{"formula": "Zn₃MgTe₄", "sg": "#121", "xc": "DFT (r2SCAN)", "net magnetization [μB/atom]": 0.00}
{"formula": "Hf₅ScN₆", "sg": "#12", "xc": "DFT (r2SCAN)", "net magnetization [μB/atom]": 0.00}